According to PET-OMat-S (machine-learned potential), the (101) surface of Ti5GaSb2 (I4/mcm) (4.6 Å film) has a surface energy γ of 1.29 J/m^2.